Formula; Symmetry; System; Theory; Density of states within about 0.2 eV of the Fermi level [states/eV per atom]
PbTiCSn; Pmm2, orthorhombic; under 1 GPa; LDA; 0.566